compound; symmetry; method; remark; result
Sn3O4 (tin oxide); Pbam, orthorhombic; PET-OMAD-S (machine-learned potential); -; volume 15.5 A^3/atom
Ti-Pd-Pt-In compound Ti3Pd2PtIn3; P-62m, hexagonal; r2SCAN; doubtful: the cell and its end members may not have kept one structure; ΔE_mix vs. P-62m TiPdIn and P-62m TiPtIn 12.23 meV atom⁻¹